First-principles data

InZnAgTe3 (Cm) by strained cells' levels (r2SCAN, without spin-orbit coupling) → electron deformation potential 5.7 eV
BaSe2S (P21), temperature: 600, bands: hse06, carriers: electrons, doping: 19 by strained cells' levels (r2SCAN, without spin-orbit coupling) → electron deformation potential 0.7 eV
ordered Mg0.8Zn0.2Se (P21), temperature: 900, bands: hse06, carriers: electrons, doping: 19 by strained cells' levels (r2SCAN, without spin-orbit coupling) → electron deformation potential 3.9 eV
calcite-type InBO3 (R-3c) by strained cells' levels (r2SCAN, without spin-orbit coupling) → electron deformation potential 9.5 eV
chalcopyrite CuBSe2 by strained cells' levels (r2SCAN, without spin-orbit coupling) → electron deformation potential 2.9 eV
Ga2AgNaO4 (P-3m1), temperature: 900, bands: hse06, carriers: electrons, doping: 19 by strained cells' levels (r2SCAN, without spin-orbit coupling) → electron deformation potential 5.4 eV
ordered CdTe0.5S0.5 (R3m) by strained cells' levels (r2SCAN, without spin-orbit coupling) → electron deformation potential 3.6 eV
Be2ZnS3 (Fdd2) by strained cells' levels (r2SCAN, without spin-orbit coupling) → electron deformation potential 2.5 eV
RuBiTe (P21/c), temperature: 600, bands: hse06, carriers: electrons, doping: 19 by strained cells' levels (r2SCAN, without spin-orbit coupling) → electron deformation potential 2.4 eV
Ca5In2Sb6 (Pbam) by strained cells' levels (r2SCAN, without spin-orbit coupling) → electron deformation potential 2.0 eV
chalcopyrite copper gallium ditelluride (I-42d), temperature: 300, bands: hse06, carriers: electrons, doping: 19 by strained cells' levels (r2SCAN, without spin-orbit coupling) → electron deformation potential 7.0 eV
ordered Mg0.5Hg0.5Te (R3m) by strained cells' levels (r2SCAN, without spin-orbit coupling) → electron deformation potential 4.1 eV
BiSrO3 (P21/c) by strained cells' levels (r2SCAN, without spin-orbit coupling) → electron deformation potential 4.2 eV
pyrite-type CdSe2 by strained cells' levels (r2SCAN, without spin-orbit coupling) → electron deformation potential 2.6 eV
MgSnN2 (Pna21) by strained cells' levels (r2SCAN, without spin-orbit coupling) → electron deformation potential 2.0 eV
BeCu2GeS4 (I-4), temperature: 600, bands: hse06, carriers: electrons, doping: 19 by strained cells' levels (r2SCAN, without spin-orbit coupling) → electron deformation potential 4.8 eV